DFT results

## Ti_4 on clean tetragonal W$_{2}$N(001) (β-Mo$_{2}$N structure), lowest flat-lying form
PBEsol results
remark: the surface is metastable, as it has a lower form
minimum Ti-Ti interatomic distance in the cluster: 2.73 angstrom
shortest distance to a surface N atom: 1.93 angstrom
total Bader charge of the cluster: 2.66 e
sum of the Hirshfeld spin moments of the cluster atoms: 0.0 Bohr magnetons
cluster/support interaction energy with the isolated cluster kept at its adsorbed geometry (positive for attraction): 15.57 eV

## Ti cluster with 5 atoms on Ir(111), lowest flat-lying form
r²SCAN+rVV10 results
minimum Ti-Ti interatomic distance in the cluster: 3.05 angstrom
shortest distance to a surface Ir atom: 2.31 angstrom
total Bader charge of the cluster: 5.55 e
sum of the Hirshfeld spin moments of the cluster atoms: 2.2 Bohr magnetons
cluster/support interaction energy with the isolated cluster kept at its adsorbed geometry (positive for attraction): 24.87 eV

## a 3-atom Ti cluster on Al(111), lowest flat-lying form
r²SCAN+rVV10 results
remark: its magnetic state differs between methods
minimum Ti-Ti interatomic distance in the cluster: 2.55 angstrom
shortest distance to a surface Al atom: 2.64 angstrom
sum of the Hirshfeld spin moments of the cluster atoms: 3.6 Bohr magnetons
cluster/support interaction energy with the isolated cluster kept at its adsorbed geometry (positive for attraction): 7.93 eV

## a 2-atom Ti cluster on Ru(0001), with a full layer of H in fcc hollows, lowest form found, including any reaction with the surface
r²SCAN+rVV10 results
remark: it reacts with the surface, and a lower structure may well be missing
minimum Ti-Ti interatomic distance in the cluster: 2.92 angstrom
shortest distance to a surface H atom: 1.91 angstrom
total Bader charge of the cluster: 2.82 e
sum of the Hirshfeld spin moments of the cluster atoms: 0.0 Bohr magnetons
cluster/support interaction energy with the isolated cluster kept at its adsorbed geometry (positive for attraction): 9.51 eV

## Ti_4 on graphene, lowest flat-lying form
r²SCAN+rVV10 results
minimum Ti-Ti interatomic distance in the cluster: 2.57 angstrom
shortest distance to a surface C atom: 2.28 angstrom
total Bader charge of the cluster: 2.68 e
sum of the Hirshfeld spin moments of the cluster atoms: 1.4 Bohr magnetons
cluster/support interaction energy with the isolated cluster kept at its adsorbed geometry (positive for attraction): 4.71 eV

## monolayer WSe$_{2}$ with an adsorbed Ti_2 cluster, lowest heaped or upright form
r²SCAN+rVV10 results
minimum Ti-Ti interatomic distance in the cluster: 2.46 angstrom
shortest distance to a surface Se atom: 2.55 angstrom
total Bader charge of the cluster: 0.71 e
sum of the Hirshfeld spin moments of the cluster atoms: 4.9 Bohr magnetons
cluster/support interaction energy with the isolated cluster kept at its adsorbed geometry (positive for attraction): 1.76 eV

## a 5-atom Ti cluster on monolayer h-BN, lowest heaped or upright form
r²SCAN+rVV10 results
minimum Ti-Ti interatomic distance in the cluster: 2.47 angstrom
shortest distance to a surface N atom: 2.17 angstrom
total Bader charge of the cluster: 1.64 e
sum of the Hirshfeld spin moments of the cluster atoms: 4.1 Bohr magnetons
cluster/support interaction energy with the isolated cluster kept at its adsorbed geometry (positive for attraction): 2.97 eV

## a 2-atom Ti cluster on bare GaN(10-10), lowest flat-lying form
r²SCAN+rVV10 results
minimum Ti-Ti interatomic distance in the cluster: 3.29 angstrom
shortest distance to a surface N atom: 1.95 angstrom
total Bader charge of the cluster: 2.58 e
sum of the Hirshfeld spin moments of the cluster atoms: 2.6 Bohr magnetons
cluster/support interaction energy with the isolated cluster kept at its adsorbed geometry (positive for attraction): 8.11 eV

## cluster of 4 Ti atoms on the bare AlN(10$\bar{1}$0) surface, lowest flat-lying form
r²SCAN+rVV10 results
remark: the flat form isn't level
minimum Ti-Ti interatomic distance in the cluster: 2.62 angstrom
shortest distance to a surface N atom: 1.91 angstrom
total Bader charge of the cluster: 2.20 e
sum of the Hirshfeld spin moments of the cluster atoms: 0.5 Bohr magnetons
cluster/support interaction energy with the isolated cluster kept at its adsorbed geometry (positive for attraction): 11.53 eV

## 6-atom titanium nucleus on α-cristobalite SiO$_{2}$(101) bearing 4.9 single (non-geminal) silanols per nm², lowest heaped or upright form
r²SCAN+rVV10 results
remark: may include a change of the surface itself
minimum Ti-Ti interatomic distance in the cluster: 2.40 angstrom
shortest distance to a surface O atom: 2.05 angstrom
sum of the Hirshfeld spin moments of the cluster atoms: 1.7 Bohr magnetons
cluster/support interaction energy with the isolated cluster kept at its adsorbed geometry (positive for attraction): 4.50 eV

## a 5-atom Ti cluster on monolayer WS2, lowest flat-lying form
r²SCAN+rVV10 results
minimum Ti-Ti interatomic distance in the cluster: 2.71 angstrom
shortest distance to a surface S atom: 2.25 angstrom
total Bader charge of the cluster: 4.31 e
sum of the Hirshfeld spin moments of the cluster atoms: 0.0 Bohr magnetons
cluster/support interaction energy with the isolated cluster kept at its adsorbed geometry (positive for attraction): 8.71 eV

## cluster of 4 Ti atoms on the bare TiC(100) surface, lowest heaped or upright form
r²SCAN+rVV10 results
minimum Ti-Ti interatomic distance in the cluster: 2.54 angstrom
shortest distance to a surface C atom: 2.10 angstrom
total Bader charge of the cluster: 2.35 e
sum of the Hirshfeld spin moments of the cluster atoms: 2.1 Bohr magnetons
cluster/support interaction energy with the isolated cluster kept at its adsorbed geometry (positive for attraction): 8.52 eV

## Ti_2 on bare Si(100)-p(2×2) with tilted (buckled) dimers, lowest flat-lying form
r²SCAN+rVV10 results
remark: may include a change of the surface itself; an atom lies within the surface; the flat form isn't level
minimum Ti-Ti interatomic distance in the cluster: 2.76 angstrom
shortest distance to a surface Si atom: 2.58 angstrom
total Bader charge of the cluster: 2.28 e
sum of the Hirshfeld spin moments of the cluster atoms: 1.0 Bohr magnetons
cluster/support interaction energy with the isolated cluster kept at its adsorbed geometry (positive for attraction): 8.07 eV

## 6-atom titanium cluster supported on monolayer HfS$_{2}$ in the 1T phase, lowest flat-lying form
r²SCAN+rVV10 results
remark: its magnetic state differs between methods
minimum Ti-Ti interatomic distance in the cluster: 3.15 angstrom
shortest distance to a surface S atom: 2.25 angstrom
total Bader charge of the cluster: 6.38 e
sum of the Hirshfeld spin moments of the cluster atoms: 5.7 Bohr magnetons
cluster/support interaction energy with the isolated cluster kept at its adsorbed geometry (positive for attraction): 16.94 eV

## Ti cluster with 3 atoms on Cu(100), lowest flat-lying form
r²SCAN+rVV10 results
minimum Ti-Ti interatomic distance in the cluster: 2.47 angstrom
shortest distance to a surface Cu atom: 2.47 angstrom
total Bader charge of the cluster: 2.07 e
sum of the Hirshfeld spin moments of the cluster atoms: 4.0 Bohr magnetons
cluster/support interaction energy with the isolated cluster kept at its adsorbed geometry (positive for attraction): 8.61 eV